* cubic CsNa₂Bi in No. 225: HSE06 computed band gap 0.54 eV
* tetragonal RbNaSe in No. 129, neutral Seᵢ center, 24-atom cell, from the pure elements: WC (remark: doubtful: it includes the strain energy of another functional's geometry) formation energy 0.66 eV
* monoclinic ZrTiSe₂Te₂ in No. 6: HSE06+D3(BJ) density of states within about 0.4 eV of the Fermi level 0.202 states/eV per atom
* triclinic CaPdZn₁₁ in No. 2, neutral V_Zn center (site 4 of 7), 26-atom cell: PBEsol density of states within about 0.4 eV of the Fermi level 0.344 states/eV per atom
* orthorhombic barium zinc oxysulfide in No. 29, neutral V_Ba center, 32-atom cell, from the pure elements: SevenNet-l3i5+D3(BJ) (machine-learned potential) formation energy 6.08 eV
* monoclinic ordered Sn₀.₄Si₀.₁Ge₀.₅ in No. 8, neutral V_Ge center (site 4 of 5), 30-atom cell, from the pure elements: r2SCAN formation energy 1.37 eV
* hexagonal Ti₃Pd₂PtIn₃ in No. 189: HSE06 elastic constant C13 87.12 GPa, elastic constant C33 171.9 GPa, elastic constant C44 52.26 GPa, highest zone-centre vibration of the computed cell 233.1 cm⁻¹, largest spin moment on one atom 0.726 μB, Poisson's ratio (Hill average) 0.315
* monoclinic ordered AgBr₀.₅Cl₁.₅ in No. 6: r2SCAN+D3(BJ) formation energy -0.52 eV/atom
* monoclinic Ga₄Al₂P₃Sb₃ in No. 6, neutral Ga_Sb center (next to 1 Al and 3 Ga), 24-atom cell, from the pure elements: rev-vdW-DF2 (remark: doubtful: it includes the strain energy of another functional's geometry) formation energy 0.49 eV
* orthorhombic BeCdSe₂(100) in No. 33, 13.5 Å film: r2SCAN electron affinity 3.68 eV
* rhombohedral K₄PbF₆ in No. 167, neutral V_Pb center, 44-atom cell, from the pure elements: PBEsol (remark: doubtful) formation energy 3.48 eV
* monoclinic Zn₃Mo₂O₉ in No. 11, Ge_Zn center (site 2 of 3), 1 in 6: LDA (remark: doubtful: it includes the strain energy of another functional's geometry) substitution energy 1.66 eV
* monoclinic Ba₃CaZn₂N₂Sb₂ in No. 6: HSE06 computed band gap 0.99 eV
* tetragonal LaAu₄Ga₃ in No. 123: SG4 density of states within about 0.4 eV of the Fermi level 0.437 states/eV per atom
* monoclinic Mg₂HfO₄(100) in No. 12, 10.6 Å film: PBEsol electron affinity 2.36 eV
* hexagonal MgRh₆Si₄ in No. 187: HSE06 density of states within about 0.4 eV of the Fermi level 0.266 states/eV per atom
* platinum(311), 5.9 Å film: BEEF-vdW density of states within about 0.2 eV of the Fermi level 1.322 states/eV per atom
* Sr2NiSi3 in Pmm2: r2SCAN+rVV10 density of states within about 0.4 eV of the Fermi level 0.385 states/eV per atom
* orthorhombic LaIrAuAl₅ in No. 44, neutral Au_Ir center, 32-atom cell, from the pure elements: r2SCAN formation energy 1.19 eV
* monoclinic PtAu₃In₂(100) in No. 12, 12.7 Å film: r2SCAN work function 4.53 eV
* Ag2Nb3Se6Te in Amm2, (010) surface, 15.2 Å film: MACE-MPA-0 (machine-learned potential) surface energy 0.66 J/m2
* trigonal W₃IrPtAl₃ in No. 143: HSE06 formation energy -0.14 eV/atom
* CuIn6Sb2 in P-62m, (10-10) surface, 13.6 Å film: BEEF-vdW density of states within about 0.2 eV of the Fermi level 0.467 states/eV per atom
* Ti5In3 in P63/mcm, neutral Ti vacancy (8-fold site), 32-atom cell, In-rich: PBEsol formation energy 1.47 eV
* monoclinic UCu₂P₂O₁₀ in No. 12, neutral Hᵢ center, 30-atom cell, from the pure elements: SevenNet-0 (machine-learned potential) formation energy -0.98 eV
* cubic tungsten trioxide in No. 221, Mn_W center, 1 in 8: PBEsol+SOC computed gap between filled and empty levels 0.000 eV
* tetragonal AgSn₄Sb₅ in No. 139, neutral Sn_Ag center, 50-atom cell, from the pure elements: r2SCAN (remark: doubtful: the cells may differ in a second way, such as a distortion that only some of them made, so their differences needn't come from the stated change) formation energy -0.72 eV
* monoclinic ScInGa₂N₄(010) in No. 12, 4.7 Å film: r2SCAN mean distance to the nearest neighbour 2.074 Å, distance between the film's outermost nuclei 3.478 Å, shortest distance between two atoms 1.999 Å
* orthorhombic K₂TlCl₃ in No. 71: HSE06 volume 32.8 Å³/atom
* cubic boron arsenide(110), 6.8 Å film: LDA electron affinity 5.09 eV
* trigonal VIn₁₅Se₁₆ in No. 156: rVV10 largest spin moment on one atom 1.768 μB
* monoclinic Pb₃S₂Se(010) in No. 11, 6.0 Å film: MACE-MPA-0 (machine-learned potential) surface energy 0.10 J/m2